Relaxed structures from a DFT study of Pt on Si's site next to interstitial O in Si (Fd-3m)

They can include metastable forms and reference structures, such as a clean host or a free molecule. Learned potentials proposed many of the starting structures, and made any amorphous part.

A periodic cell (OPtSi255, charge +1, net moment 1 μB), relaxed in r2SCAN:
257
Lattice="-10.8885 10.8885 10.8885 10.8885 -10.8885 10.8885 10.8885 10.8885 -10.8885" pbc="T T T"
Si 14.924 6.843 -6.808
Pt 12.095 9.374 -6.83
Si 6.806 9.526 -6.803
Si 9.565 12.202 -6.808
Si 5.447 5.447 -5.441
Si 10.893 5.454 -5.448
Si 16.306 5.466 -5.439
Si 8.176 8.172 -5.448
Si 5.445 10.885 -5.443
Si 8.187 13.584 -5.439
Si 4.083 4.083 -4.082
Si 9.528 4.091 -4.084
Si 14.962 4.089 -4.082
Si 6.813 6.806 -4.084
Si 12.237 6.818 -4.069
Si 4.085 9.523 -4.08
Si 9.54 9.516 -4.069
Si 6.81 12.241 -4.082
Si 5.441 2.72 -2.722
Si 10.884 2.726 -2.722
Si 16.328 2.725 -2.722
Si 2.722 5.437 -2.716
Si 8.165 5.444 -2.718
Si 13.613 5.446 -2.714
Si 5.447 8.162 -2.722
Si 10.885 8.164 -2.693
Si 2.724 10.884 -2.721
Si 8.168 10.892 -2.713
Si 5.447 13.607 -2.722
Si 9.52 1.363 -1.359
Si 14.967 1.365 -1.362
Si 1.36 4.071 -1.352
Si 6.8 4.078 -1.359
Si 12.242 4.085 -1.358
Si 4.085 6.799 -1.359
Si 1.363 9.524 -1.36
Si 6.807 9.52 -1.358
Si 4.086 12.246 -1.362
Si 4.096 17.643 -1.425
Si 9.52 6.798 -1.345
Si 2.7 18.974 -0.11
Si 5.41 -0.004 0.009
Si 10.884 0.002 -0.002
Si 16.33 0.004 0.001
Si 2.717 2.688 0.009
Si 8.151 2.712 0.005
Si 13.61 2.723 0.001
Si 0.003 5.437 0.004
Si 5.433 5.429 0.005
Si 10.883 5.437 0.01
Si 2.724 8.162 -0.002
Si 8.159 8.161 0.01
Si 0.018 10.884 0.017
Si 5.445 10.888 0.001
Si 2.725 13.608 0.001
Si 1.232 1.323 1.256
Si 1.365 17.638 1.288
Si 9.524 -1.358 1.361
Si 14.971 -1.352 1.37
Si 6.786 1.354 1.378
Si 12.246 1.36 1.36
Si 17.697 1.362 1.36
Si -1.353 4.073 1.368
Si 4.075 4.065 1.378
Si 9.518 4.074 1.366
Si 14.973 4.081 1.361
Si 1.363 6.802 1.361
Si 6.796 6.797 1.366
Si 12.248 6.801 1.366
Si -1.358 9.526 1.366
Si 4.081 9.525 1.36
Si 9.523 9.526 1.366
Si 1.37 12.25 1.37
Si 6.803 12.251 1.361
Si -1.362 14.962 1.365
Si 4.083 14.975 1.36
Si 2.41 -0.311 2.466
Si -0.057 18.999 2.57
Si 5.42 -2.71 2.729
Si 10.883 -2.72 2.723
Si 16.329 -2.719 2.727
Si 8.165 0.002 2.725
Si 13.608 0.001 2.725
Si 19.056 -0.012 2.718
Si 0.011 2.699 2.729
Si 10.886 2.718 2.721
Si 16.336 2.718 2.722
Si -2.715 5.436 2.724
Si 2.724 5.444 2.725
Si 13.613 5.44 2.723
Si 8.188 5.467 2.725
Si 0.002 8.161 2.723
Si 5.439 8.165 2.721
Si 10.898 8.176 2.723
Si -2.718 10.886 2.727
Si 2.723 10.887 2.725
Si 8.161 10.891 2.723
Si 0.002 13.608 2.727
Si 5.44 13.614 2.722
Si 2.71 16.335 2.718
Si 5.502 2.781 2.751
O 3.288 0.567 3.488
Si 9.521 -4.077 4.084
Si 14.971 -4.082 4.088
Si 12.249 -1.365 4.085
Si 6.794 -1.339 4.089
Si 9.529 1.36 4.087
Si 14.974 1.354 4.079
Si -4.065 4.065 4.08
Si 1.383 4.072 4.089
Si 6.849 4.128 4.109
Si 12.251 4.076 4.078
Si -1.355 6.8 4.084
Si 4.081 6.807 4.087
Si 9.542 6.82 4.082
Si -4.079 9.525 4.085
Si 1.356 9.527 4.085
Si 6.798 9.529 4.078
Si -1.361 12.249 4.088
Si 4.076 12.253 4.079
Si -4.081 14.974 4.088
Si 1.359 14.973 4.085
Si -1.354 17.701 4.073
Si 4.273 1.552 4.318
Si 10.884 -5.438 5.442
Si 8.155 -2.716 5.44
Si 13.61 -2.725 5.45
Si 10.886 -0.008 5.445
Si 13.61 2.708 5.432
Si -5.432 5.431 5.441
Si 0.006 5.434 5.44
Si 10.894 5.443 5.434
Si -2.716 8.163 5.442
Si 2.714 8.165 5.445
Si 8.165 8.173 5.434
Si -5.44 10.89 5.441
Si -0.003 10.888 5.45
Si 5.429 10.888 5.432
Si -2.72 13.613 5.447
Si 2.718 13.612 5.446
Si 2.7 -2.661 5.493
Si 0.061 -0.021 5.493
Si 5.546 0.036 5.548
Si 8.189 2.732 5.457
Si 2.757 2.825 5.548
Si 5.453 5.467 5.457
Si 9.522 -6.796 6.798
Si 6.797 -4.075 6.804
Si 12.248 -4.088 6.811
Si 9.526 -1.364 6.809
Si 4.101 -1.318 6.832
Si 12.253 1.35 6.8
Si 1.403 1.38 6.832
Si -1.354 4.076 6.804
Si 9.545 4.089 6.809
Si 14.978 4.059 6.782
Si -4.075 6.8 6.798
Si 1.357 6.804 6.809
Si 6.811 6.823 6.809
Si 12.254 6.797 6.787
Si -1.367 9.526 6.811
Si 4.071 9.532 6.8
Si 9.519 9.533 6.787
Si -4.084 12.25 6.806
Si 1.357 12.252 6.808
Si 6.78 12.257 6.782
Si 6.881 1.391 6.886
Si 4.113 4.159 6.886
Si 13.61 5.411 8.127
Si 10.875 8.153 8.132
Si 8.133 10.889 8.127
Si 8.162 -5.442 8.165
Si 5.449 -2.723 8.179
Si 10.888 -2.727 8.169
Si 2.733 0.011 8.204
Si 8.209 -0.003 8.212
Si -0.001 2.727 8.179
Si 5.459 2.738 8.2
Si 10.893 2.708 8.16
Si -2.72 5.44 8.165
Si 8.162 5.441 8.158
Si 2.719 5.487 8.212
Si -5.438 8.164 8.153
Si -0.005 8.167 8.169
Si 5.43 8.172 8.161
Si -2.73 10.889 8.172
Si 2.717 10.891 8.168
Si 6.802 -6.802 9.527
Si 4.082 -4.078 9.534
Si 9.527 -4.088 9.53
Si 1.363 -1.359 9.545
Si 6.812 -1.357 9.541
Si -1.356 1.36 9.534
Si -4.08 4.08 9.527
Si 1.364 4.091 9.541
Si 6.817 4.095 9.55
Si 12.26 4.062 9.507
Si -1.366 6.805 9.53
Si 9.522 6.8 9.508
Si -4.096 9.527 9.537
Si 1.357 9.53 9.529
Si 6.783 9.538 9.507
Si 12.233 9.512 9.478
Si -6.815 12.24 9.518
Si 9.476 12.263 9.464
Si 4.096 1.374 9.554
Si 9.556 1.362 9.557
Si 4.083 6.835 9.557
Si 10.864 5.403 10.849
Si 8.125 8.143 10.849
Si 10.807 10.867 10.779
Si 8.167 -8.167 10.886
Si 5.445 -5.445 10.892
Si 2.722 -2.724 10.9
Si 8.171 -2.729 10.896
Si -0.002 0 10.9
Si 5.449 -0.003 10.903
Si -2.723 2.723 10.892
Si 2.719 2.727 10.903
Si 8.169 2.715 10.899
Si -5.445 5.445 10.886
Si -0.007 5.449 10.896
Si 5.437 5.447 10.899
Si -2.73 8.17 10.893
Si 2.717 8.185 10.906
Si -6.844 9.399 12.145
Si 9.471 9.532 12.176
Si 6.809 -4.088 12.254
Si 4.085 -1.364 12.258
Si 1.358 1.363 12.258
Si 6.808 1.359 12.26
Si -1.367 4.087 12.254
Si 4.08 4.087 12.26
Si -4.094 6.814 12.256
Si 1.359 6.809 12.254
Si 6.795 6.805 12.254
Si 5.449 -2.726 13.614
Si 2.728 0.006 13.614
Si -0.004 2.728 13.614
Si 5.447 2.726 13.613
Si 2.719 5.449 13.616
Si 8.164 5.443 13.604
Si -2.731 5.452 13.612
Si 4.092 -4.093 14.969
Si 1.368 -1.354 14.971
Si -1.371 1.37 14.969
Si 4.088 1.366 14.974
Si -4.102 4.101 14.968
Si 1.358 4.088 14.973
Si 2.729 -2.725 16.326
Si -0.004 0.008 16.326
Si -2.736 2.735 16.33
Si 2.723 2.727 16.33
Si 4.088 -1.363 17.684
Si 1.358 1.366 17.684
Si 2.718 -0.004 19.036
Si -0.003 2.729 19.042

A periodic cell (OPtSi255), relaxed in r2SCAN:
257
Lattice="-10.8885 10.8885 10.8885 10.8885 -10.8885 10.8885 10.8885 10.8885 -10.8885" pbc="T T T"
Si 6.801 9.535 -6.802
Si 12.22 9.538 -6.831
Si 13.572 8.168 -5.49
Si 8.161 8.171 -5.443
Si 5.439 16.328 -5.405
Si 9.526 4.11 -4.057
Si 6.801 6.808 -4.082
Si 12.213 6.813 -4.122
Si 9.526 9.531 -4.082
Si 6.801 12.251 -4.074
Si 4.076 14.965 -4.06
Si 13.551 5.423 -2.789
Si 5.437 2.734 -2.706
Si 10.882 2.726 -2.712
Si 8.162 5.462 -2.706
Si 5.437 8.169 -2.724
Si 10.891 8.17 -2.722
Si 8.165 10.887 -2.718
Si 5.437 13.6 -2.707
Si 2.711 16.326 -2.707
Si 17.682 4.008 -1.476
Si 14.897 6.793 -1.474
Si 4.072 1.37 -1.352
Si 6.803 4.093 -1.352
Si 12.243 4.084 -1.363
Si 4.075 6.808 -1.361
Si 9.531 6.814 -1.354
Si 6.803 9.522 -1.36
Si 4.071 12.236 -1.354
Si 6.804 14.965 -1.352
Si 4.075 17.693 -1.352
Si 9.526 1.369 -1.346
Si 16.292 5.402 -0.231
Si 5.437 0.009 0.006
Si 10.898 0.01 0.006
Si 16.337 0.006 0.004
Si 2.705 2.734 0.002
Si 8.166 2.733 0.009
Si 13.624 2.736 -0.006
Si 5.436 5.449 0.002
Si 10.894 5.449 0.004
Si 2.713 8.165 0.003
Si 8.166 8.164 0.003
Si 0.044 10.933 0.034
Si 5.44 10.879 0
Si 2.738 13.627 0.004
Si 8.171 13.602 0.002
Si 2.713 19.06 0.002
Si 15.009 4.121 1.325
Si 9.535 -1.353 1.363
Si 14.977 -1.355 1.367
Si 20.403 -1.352 1.357
Si 4.067 -1.346 1.36
Si 1.326 1.394 1.362
Si 6.802 1.37 1.363
Si 12.261 1.373 1.361
Si 17.691 1.377 1.361
Si 4.071 4.093 1.362
Si 9.533 4.089 1.367
Si 1.337 6.825 1.367
Si 6.805 6.799 1.362
Si 12.265 6.803 1.361
Si 4.08 9.521 1.364
Si 9.536 9.515 1.357
Si 6.807 12.238 1.355
Si 1.395 12.285 1.385
Si 4.093 14.983 1.36
Si 1.349 17.696 1.355
Si -1.197 9.691 1.589
Si 5.438 -2.712 2.713
Si 10.896 -2.719 2.718
Si 16.331 -2.72 2.729
Si 2.698 0.022 2.716
Si 8.169 0.009 2.718
Si 13.618 0.012 2.725
Si 19.047 0.011 2.723
Si 5.437 2.733 2.719
Si 10.9 2.731 2.725
Si -0.052 2.768 2.721
Si 16.345 2.758 2.715
Si 8.168 5.443 2.729
Si 2.703 5.451 2.719
Si 13.646 5.458 2.715
Si 5.44 8.153 2.719
Si 10.899 8.159 2.723
Si 2.739 10.892 2.733
Si 8.169 10.868 2.707
Si 0.003 13.628 2.733
Si 5.449 13.605 2.71
Si 2.716 16.338 2.71
Si -0.021 19.058 2.708
Si -2.778 5.578 2.803
Si 0.086 8.193 2.831
Si -2.697 10.975 2.831
Si 14.968 -4.084 4.088
Si 6.803 -1.354 4.071
Si 12.253 -1.355 4.082
Si -1.374 1.375 4.086
Si 4.074 1.374 4.074
Si 9.533 1.366 4.082
Si 14.981 1.384 4.076
Si -4.082 4.109 4.109
Si 1.344 4.093 4.085
Si 6.804 4.08 4.088
Si 12.272 4.093 4.076
Si -1.337 6.842 4.145
Si 4.078 6.8 4.087
Si 9.534 6.802 4.087
Si 6.809 9.506 4.07
Si -4.047 9.554 4.147
Si 4.097 12.249 4.081
Si 9.537 12.221 4.057
Si 1.36 14.986 4.081
Si 6.81 14.961 4.062
Si -1.382 17.698 4.07
Si 4.072 17.699 4.062
Si 1.427 9.552 4.16
Si -1.337 12.316 4.159
Si 16.327 -5.446 5.447
Si 8.162 -2.726 5.421
Si 13.603 -2.721 5.448
Si -0.008 0.008 5.442
Si 5.439 0.009 5.426
Si 10.886 -0.002 5.443
Si 16.327 0.01 5.444
Si 2.713 2.727 5.442
Si 8.166 2.715 5.448
Si 13.612 2.725 5.45
Si 5.442 5.439 5.447
Si 10.898 5.44 5.444
Si 8.17 8.161 5.446
Si 5.449 10.862 5.425
Si 2.715 13.604 5.428
Si 8.167 13.572 5.398
Si -0.027 16.338 5.426
Si 5.429 16.318 5.405
Si -2.724 2.728 5.46
Si 0.011 5.448 5.476
Si -2.702 8.187 5.504
Si 2.76 8.162 5.49
Si -5.442 10.902 5.477
Si 0.013 10.902 5.48
Si -2.727 13.649 5.49
Si 4.031 -1.348 6.734
Si 14.964 -6.805 6.81
Si 6.787 -4.1 6.75
Si 12.235 -4.082 6.811
Si 9.517 -1.371 6.792
Si 14.964 -1.356 6.805
Si 6.806 1.347 6.811
Si 1.358 1.363 6.807
Si 12.245 1.357 6.806
Si -1.36 4.085 6.821
Si 4.082 4.076 6.81
Si 9.532 4.076 6.805
Si -4.081 6.808 6.83
Si 1.375 6.805 6.832
Si 6.807 6.801 6.806
Si 12.249 6.801 6.815
Si -6.805 9.529 6.821
Si -1.344 9.545 6.849
Si 4.109 9.526 6.831
Si 9.531 9.526 6.807
Si 6.812 12.213 6.766
Si -4.084 12.265 6.832
Si 1.371 12.26 6.825
Si 4.072 14.961 6.775
Si 8.144 -5.531 8.046
Si 5.357 -2.744 8.046
Si 5.422 13.551 8.098
Si 10.885 -8.164 8.162
Si 13.597 -5.441 8.17
Si 10.846 -2.735 8.173
Si 2.724 -0.003 8.162
Si 8.153 -0.042 8.173
Si 13.59 -0.013 8.173
Si 0.002 2.719 8.174
Si 5.446 2.709 8.17
Si 10.874 2.702 8.173
Si -2.722 5.441 8.183
Si 2.733 5.437 8.182
Si 8.168 5.438 8.164
Si -5.448 8.167 8.183
Si 0.01 8.164 8.19
Si 5.462 8.163 8.183
Si 10.886 8.166 8.171
Si -8.17 10.891 8.175
Si -2.725 10.899 8.19
Si 2.725 10.883 8.177
Si 8.169 10.891 8.167
Si 9.472 -4.206 9.419
Si 6.683 -1.416 9.42
Si 9.518 -9.51 9.531
Si 12.228 -6.791 9.537
Si 1.379 -1.37 9.531
Si 12.222 -1.373 9.542
Si 4.097 1.34 9.537
Si 9.515 1.334 9.542
Si -1.355 1.353 9.532
Si 1.369 4.073 9.536
Si 6.808 4.076 9.527
Si 12.236 4.072 9.534
Si -1.358 6.801 9.54
Si 4.092 6.803 9.537
Si 9.522 6.804 9.528
Si -4.088 9.531 9.54
Si 1.368 9.527 9.542
Si 6.813 9.532 9.535
Si 4.083 12.243 9.525
Si 7.815 -3.074 10.637
Si 10.876 -10.876 10.888
Si 8.144 -8.139 10.882
Si 10.845 -5.43 10.895
Si 2.749 -2.744 10.882
Si 0.012 -0.011 10.888
Si 5.458 -0.043 10.895
Si 2.734 2.706 10.891
Si 8.165 2.713 10.892
Si 0.009 5.438 10.894
Si 5.448 5.437 10.89
Si 10.879 5.441 10.889
Si -5.437 5.452 10.891
Si -2.716 8.174 10.894
Si 2.732 8.167 10.897
Si 8.163 8.167 10.892
O 8.716 -2.176 11.636
Pt 6.614 -4.27 12.209
Si -1.347 4.068 12.248
Si -4.077 6.812 12.249
Si 9.438 -6.722 12.266
Si 4.166 -1.449 12.267
Si 1.394 1.327 12.251
Si 6.824 1.338 12.256
Si 4.092 4.072 12.25
Si 9.52 4.081 12.252
Si 1.369 6.802 12.252
Si 6.798 6.805 12.25
Si 2.767 -0.051 13.61
Si 0.022 2.699 13.605
Si 5.45 2.703 13.607
Si -2.713 5.439 13.602
Si 2.732 5.438 13.607
Si 8.152 5.441 13.608
Si 5.577 -2.776 13.695
Si 4.107 -4.081 14.999
Si 1.374 -1.373 14.975
Si 4.093 1.345 14.974
Si 1.373 4.075 14.963
Si 6.799 4.078 14.975
Si -1.355 6.804 14.959
Si 2.726 -2.723 16.349
Si 0.007 -0.007 16.33
Si 2.726 2.714 16.33
Si 0.009 5.439 16.314
Si -1.348 4.031 17.622
Si 1.362 1.359 17.695
Si 1.352 -1.354 20.421

A periodic cell (OPtSi255, charge -1, net moment 1 μB), relaxed in r2SCAN:
257
Lattice="-10.8885 10.8885 10.8885 10.8885 -10.8885 10.8885 10.8885 10.8885 -10.8885" pbc="T T T"
Si 10.886 10.888 -10.882
Si 10.897 8.175 -8.167
Si 9.539 6.818 -6.808
Si 8.162 8.171 -5.455
Si 5.448 5.461 -5.432
Si 9.541 4.083 -4.083
Si 6.805 6.819 -4.083
Si 12.252 6.797 -4.101
Si 9.518 9.53 -4.101
Si 6.78 12.255 -4.108
Si 4.079 14.98 -4.079
Si 4.102 4.145 -4.012
Si 13.609 5.407 -2.764
Si 10.873 8.152 -2.754
Si 8.129 10.888 -2.764
Si 5.455 2.733 -2.691
Si 8.161 5.44 -2.733
Si 2.717 5.481 -2.677
Si 5.418 8.173 -2.739
Si 5.438 13.613 -2.723
Si 2.719 16.334 -2.71
Si 14.972 1.36 -1.358
Si 12.254 4.048 -1.396
Si 9.517 6.795 -1.382
Si 14.981 6.755 -1.428
Si 6.77 9.532 -1.396
Si 12.231 9.509 -1.405
Si 4.082 12.25 -1.358
Si 9.477 12.259 -1.428
Si 1.361 14.969 -1.352
Si 4.088 1.367 -1.339
Si 9.552 1.36 -1.336
Si 1.356 4.101 -1.335
Si 6.813 4.092 -1.343
Si 4.082 6.831 -1.336
Si 10.873 5.39 -0.058
Si 13.588 8.076 -0.109
Si 8.111 8.152 -0.058
Si 10.797 10.867 -0.109
Si 5.45 -0.002 0.013
Si 10.905 -0.003 0.017
Si 16.328 -0.002 0.005
Si 2.72 2.728 0.013
Si 8.17 2.719 0.011
Si 13.614 2.725 0.002
Si 5.44 5.448 0.011
Si -0.006 5.458 0.017
Si 2.719 8.184 0.017
Si 5.446 10.892 0.002
Si 2.719 13.606 0.006
Si 2.721 19.053 0.006
Si 12.229 6.741 1.268
Si 9.462 9.508 1.268
Si 4.084 -1.364 1.367
Si 9.537 -1.363 1.372
Si 14.964 -1.363 1.363
Si 20.41 -1.362 1.363
Si 1.357 1.363 1.367
Si 6.808 1.359 1.37
Si 12.255 1.366 1.37
Si 17.686 1.366 1.364
Si -1.369 4.091 1.368
Si 4.081 4.087 1.37
Si 9.528 4.08 1.361
Si 14.962 4.099 1.368
Si 1.358 6.816 1.372
Si 6.802 6.806 1.361
Si 4.088 9.534 1.37
Si 1.359 12.243 1.363
Si 6.821 12.241 1.368
Si 4.087 14.964 1.364
Si 1.359 17.689 1.363
Si 10.884 8.164 2.525
Si 5.449 -2.725 2.724
Si 2.729 0.008 2.724
Si 8.173 0.001 2.729
Si 13.606 0 2.727
Si 19.049 0.002 2.721
Si -0.004 2.728 2.724
Si 5.455 2.733 2.727
Si 10.892 2.73 2.728
Si 16.325 2.731 2.722
Si 2.723 5.452 2.729
Si 8.189 5.468 2.723
Si 13.598 5.473 2.72
Si -0.008 8.172 2.726
Si 5.451 8.171 2.728
Si 2.722 10.885 2.727
Si 8.194 10.877 2.72
Si -0.005 13.604 2.72
Si 5.452 13.603 2.722
Si 2.724 16.327 2.721
Si -2.705 16.351 2.725
Si 9.579 6.858 4.046
Si 14.966 -4.086 4.085
Si 1.368 -1.353 4.081
Si 6.811 -1.363 4.085
Si 12.242 -1.361 4.086
Si 17.684 -1.36 4.076
Si -1.366 1.364 4.081
Si 4.091 1.37 4.083
Si 9.53 1.367 4.088
Si 14.959 1.37 4.079
Si 1.359 4.089 4.085
Si 6.821 4.099 4.081
Si 12.25 4.101 4.083
Si -1.372 6.813 4.085
Si 4.089 6.808 4.088
Si 14.931 6.84 4.119
Pt 12.075 9.352 4.09
Si 1.361 9.52 4.086
Si 6.823 9.528 4.083
Si -1.365 12.244 4.085
Si 4.092 12.238 4.079
Si 9.561 12.209 4.119
Si -4.046 15.01 4.107
Si 1.362 14.962 4.076
Si 2.726 -2.722 5.437
Si 8.174 -2.727 5.441
Si 13.597 -2.726 5.441
Si -0.001 0.004 5.437
Si 5.451 0.004 5.442
Si 16.313 0.002 5.429
Si -2.728 2.726 5.438
Si 2.726 2.729 5.442
Si 8.174 2.735 5.449
Si 13.604 2.734 5.446
Si -0.006 5.452 5.441
Si 5.457 5.452 5.449
Si 10.907 5.486 5.438
Si 16.318 5.454 5.44
Si -2.742 8.171 5.442
Si 8.208 8.186 5.439
Si -0.005 10.876 5.441
Si 5.455 10.883 5.446
Si 2.723 13.592 5.429
Si 8.176 13.596 5.44
Si 0.004 16.329 5.433
Si 10.885 0.003 5.451
Si 2.724 8.163 5.451
Si -2.706 13.614 5.457
Si -5.365 10.904 5.554
Si 6.812 -4.087 6.799
Si 12.243 -4.089 6.808
Si 4.087 -1.361 6.797
Si 9.522 -1.361 6.81
Si 14.951 -1.358 6.792
Si 1.361 1.366 6.797
Si 6.808 1.368 6.806
Si 12.245 1.369 6.808
Si -1.365 4.09 6.799
Si 4.089 4.086 6.806
Si 9.541 4.11 6.795
Si -4.094 6.807 6.81
Si 1.361 6.8 6.81
Si 6.831 6.819 6.795
Si 12.278 6.831 6.816
Si -1.367 9.522 6.808
Si 4.091 9.523 6.808
Si 9.553 9.556 6.816
Si 1.364 12.229 6.792
Si 6.813 12.246 6.81
Si 4.088 14.947 6.781
Si -6.783 9.532 6.852
Si -4.022 12.269 6.876
Si 0.006 13.585 8.149
Si 10.892 -8.15 8.195
Si 8.168 -5.448 8.166
Si 5.451 -2.725 8.153
Si 10.883 -2.724 8.169
Si 2.716 -0.006 8.152
Si 8.157 -0.001 8.172
Si 13.605 0.004 8.167
Si -0.003 2.729 8.153
Si 5.439 2.717 8.171
Si 10.883 2.734 8.166
Si -2.726 5.446 8.166
Si 2.721 5.435 8.172
Si 8.169 5.448 8.169
Si -5.427 8.17 8.196
Si -0.002 8.161 8.169
Si 5.455 8.161 8.166
Si 10.892 8.17 8.173
Si -8.156 10.899 8.191
Si -2.686 10.884 8.211
Si 2.726 10.883 8.167
Si 8.167 10.886 8.178
Si 5.447 13.605 8.165
Si 9.526 -9.523 9.537
Si 6.805 -6.806 9.53
Si 9.519 -4.081 9.533
Si 6.788 -1.356 9.539
Si 12.245 -1.359 9.528
Si 4.071 1.349 9.526
Si 9.519 1.367 9.527
Si -4.085 4.083 9.53
Si 1.365 4.066 9.539
Si 6.802 4.08 9.527
Si -6.801 6.804 9.538
Si -1.359 6.798 9.533
Si 4.088 6.798 9.527
Si 9.53 6.809 9.532
Si -9.526 9.53 9.537
Si 1.363 9.523 9.528
Si 6.802 9.528 9.536
Si -4.066 9.523 9.554
Si 8.164 -8.165 10.895
Si 5.441 -5.443 10.886
Si 8.153 -2.72 10.894
Si 5.395 -0.022 10.907
Si 10.881 0.002 10.887
Si -2.721 2.719 10.886
Si 2.7 2.674 10.907
Si 8.143 2.708 10.896
Si -5.443 5.442 10.895
Si 0.002 5.432 10.894
Si 5.429 5.422 10.896
Si 10.881 5.438 10.893
Si -2.709 8.161 10.905
Si 2.724 8.159 10.887
Si 8.159 8.16 10.893
Si 4.014 -1.483 12.161
Si 1.238 1.292 12.161
Si 6.786 -4.07 12.261
Si 9.518 -1.357 12.251
Si 6.774 1.348 12.268
Si -1.348 4.064 12.261
Si 4.07 4.052 12.268
Si 9.517 4.074 12.251
Si -4.076 6.798 12.257
Si 1.364 6.797 12.251
Si 6.795 6.795 12.251
Si 2.348 -0.373 13.389
Si 8.153 -5.437 13.613
Si 5.4 -2.72 13.62
Si 8.155 -0.002 13.617
Si 0.001 2.679 13.62
Si -2.716 5.432 13.613
Si 2.72 5.434 13.617
Si 0.005 8.159 13.614
Si 5.437 8.162 13.609
Si 5.489 2.767 13.653
O 3.283 0.563 14.326
Si 6.796 -6.798 14.975
Si 6.779 -1.346 14.976
Si -4.077 4.075 14.975
Si 1.375 4.057 14.976
Si -6.803 6.801 14.969
Si -1.354 6.795 14.973
Si 4.242 1.52 15.202
Si -5.441 5.439 16.327
Si 0.004 5.425 16.33
Si 2.716 -2.641 16.366
Si 0.081 -0.007 16.364
Si 2.737 2.802 16.443
Si 1.365 1.383 17.739
Si -1.36 4.073 17.698
